Computed values

Compound  Symmetry  System  Method  Result
Ag5Sn  C2, monoclinic  119Sn Mössbauer spectrum  r²SCAN  Sn isomer shift relative to CaSnO3 or SnO2 2.05 mm/s; QS(Sn) 0.13 mm/s; Sn-site Vzz -1.51 ×10²¹ V/m²; asymmetry parameter of the electric field gradient at Sn 0.19
MnNiRhSn  I-4m2, tetragonal  119Sn Mössbauer spectrum  r²SCAN  Sn isomer shift relative to CaSnO3 or SnO2 1.28 mm/s; QS(Sn) 0.02 mm/s; Sn-site Vzz -0.23 ×10²¹ V/m²; asymmetry parameter of the electric field gradient at Sn 0.00
CoRuZnSn  F-43m  119Sn Mössbauer spectrum  r²SCAN  Sn isomer shift relative to CaSnO3 or SnO2 1.24 mm/s; QS(Sn) -0.01 mm/s; Sn-site Vzz 0.069 ×10²¹ V/m²; asymmetry parameter of the electric field gradient at Sn 0.00
Y2In5Sn  Pbam, orthorhombic  119Sn Mössbauer spectrum  r²SCAN  Sn isomer shift relative to CaSnO3 or SnO2 2.30 mm/s; QS(Sn) -1.76 mm/s; Sn-site Vzz 21.2 ×10²¹ V/m²; asymmetry parameter of the electric field gradient at Sn 0.11
Ag2SnCl4  I4_1/amd, tetragonal  119Sn Mössbauer spectrum  r2SCAN+rVV10  Sn isomer shift relative to CaSnO3 or SnO2 4.35 mm/s; QS(Sn) -0.77 mm/s; Sn-site Vzz 9.33 ×10²¹ V/m²; asymmetry parameter of the electric field gradient at Sn 0.00
Ag2Zn2Sn  P4/mbm  119Sn Mössbauer spectrum  r²SCAN  Sn isomer shift relative to CaSnO3 or SnO2 2.87 mm/s; QS(Sn) 0.78 mm/s; Sn-site Vzz -9.45 ×10²¹ V/m²; asymmetry parameter of the electric field gradient at Sn 0.00
La3Rh4Sn4  I-43m, cubic  119Sn Mössbauer spectrum  r²SCAN  Sn isomer shift relative to CaSnO3 or SnO2 1.80 mm/s; QS(Sn) 1.70 mm/s; Sn-site Vzz -20.5 ×10²¹ V/m²; asymmetry parameter of the electric field gradient at Sn 0.00
La6Sn2C  Fm-3m  119Sn Mössbauer spectrum  r²SCAN  Sn isomer shift relative to CaSnO3 or SnO2 1.78 mm/s
stannite-type Ag2FeSnS4  -  119Sn Mössbauer spectrum  r²SCAN  Sn isomer shift relative to CaSnO3 or SnO2 1.61 mm/s; QS(Sn) -0.25 mm/s; Sn-site Vzz 2.98 ×10²¹ V/m²; asymmetry parameter of the electric field gradient at Sn 0.04
LaPd2SnP  P4/nmm, tetragonal  119Sn Mössbauer spectrum  r²SCAN  Sn isomer shift relative to CaSnO3 or SnO2 1.83 mm/s; QS(Sn) 1.19 mm/s; Sn-site Vzz -14.3 ×10²¹ V/m²; asymmetry parameter of the electric field gradient at Sn 0.00
Ti6CuSn2  P-62m, hexagonal  119Sn Mössbauer spectrum  r²SCAN  Sn isomer shift relative to CaSnO3 or SnO2 1.73 mm/s; QS(Sn) -1.39 mm/s; Sn-site Vzz 16.7 ×10²¹ V/m²; asymmetry parameter of the electric field gradient at Sn 0.00
C15H9F9Sn  P-1, triclinic  119Sn Mössbauer spectrum  r2SCAN+rVV10  Sn isomer shift relative to CaSnO3 or SnO2 1.24 mm/s; QS(Sn) -1.58 mm/s; Sn-site Vzz 18.9 ×10²¹ V/m²; asymmetry parameter of the electric field gradient at Sn 0.15
Ni2SnTe  P-6m2, hexagonal  119Sn Mössbauer spectrum  r²SCAN  Sn isomer shift relative to CaSnO3 or SnO2 1.94 mm/s; QS(Sn) -0.98 mm/s; Sn-site Vzz 11.8 ×10²¹ V/m²; asymmetry parameter of the electric field gradient at Sn 0.00
ScMgAgSn  Pmmm, orthorhombic  119Sn Mössbauer spectrum  r²SCAN  Sn isomer shift relative to CaSnO3 or SnO2 1.90 mm/s; QS(Sn) -1.69 mm/s; Sn-site Vzz 20.0 ×10²¹ V/m²; asymmetry parameter of the electric field gradient at Sn 0.33
Na2Cu2SnS4  C2/m, monoclinic  119Sn Mössbauer spectrum  r²SCAN  Sn isomer shift relative to CaSnO3 or SnO2 1.59 mm/s; QS(Sn) 0.24 mm/s; Sn-site Vzz -2.79 ×10²¹ V/m²; asymmetry parameter of the electric field gradient at Sn 0.38
Ti3Rh4Sn  Pmma  119Sn Mössbauer spectrum  r²SCAN  Sn isomer shift relative to CaSnO3 or SnO2 1.30 mm/s; QS(Sn) 0.18 mm/s; Sn-site Vzz -1.95 ×10²¹ V/m²; asymmetry parameter of the electric field gradient at Sn 0.82
Cs2Sn2Se2S  C2/m  119Sn Mössbauer spectrum  r2SCAN+rVV10  Sn isomer shift relative to CaSnO3 or SnO2 2.99 mm/s; QS(Sn) 0.68 mm/s; Sn-site Vzz -8.17 ×10²¹ V/m²; asymmetry parameter of the electric field gradient at Sn 0.16
HfSnF6  P2/c, monoclinic  119Sn Mössbauer spectrum  r2SCAN+rVV10  Sn isomer shift relative to CaSnO3 or SnO2 4.19 mm/s; QS(Sn) 0.97 mm/s; Sn-site Vzz -11.5 ×10²¹ V/m²; asymmetry parameter of the electric field gradient at Sn 0.26
Na3Tl3SnCl8  R-3m, rhombohedral  119Sn Mössbauer spectrum  r2SCAN+rVV10  Sn isomer shift relative to CaSnO3 or SnO2 4.39 mm/s; QS(Sn) -0.08 mm/s; Sn-site Vzz 1.01 ×10²¹ V/m²; asymmetry parameter of the electric field gradient at Sn 0.00
RaSnS3  Pnma, orthorhombic  119Sn Mössbauer spectrum  r2SCAN+rVV10  Sn isomer shift relative to CaSnO3 or SnO2 1.16 mm/s; QS(Sn) 0.80 mm/s; Sn-site Vzz -9.36 ×10²¹ V/m²; asymmetry parameter of the electric field gradient at Sn 0.45
HfSnO3  R-3, rhombohedral  119Sn Mössbauer spectrum  r2SCAN+rVV10  Sn isomer shift relative to CaSnO3 or SnO2 3.01 mm/s; QS(Sn) 1.58 mm/s; Sn-site Vzz -19.0 ×10²¹ V/m²; asymmetry parameter of the electric field gradient at Sn 0.00
CoZnSn  P21/m  119Sn Mössbauer spectrum  r²SCAN  Sn isomer shift relative to CaSnO3 or SnO2 1.90 mm/s; QS(Sn) 1.61 mm/s; Sn-site Vzz -19.2 ×10²¹ V/m²; asymmetry parameter of the electric field gradient at Sn 0.28
Ba2SnSbO6  Fm-3m  119Sn Mössbauer spectrum  r²SCAN  Sn isomer shift relative to CaSnO3 or SnO2 0.98 mm/s; QS(Sn) 0.00 mm/s
CaSn2Te4  Cmcm, orthorhombic  119Sn Mössbauer spectrum  r2SCAN+rVV10  Sn isomer shift relative to CaSnO3 or SnO2 3.10 mm/s; QS(Sn) 0.97 mm/s; Sn-site Vzz -11.7 ×10²¹ V/m²; asymmetry parameter of the electric field gradient at Sn 0.06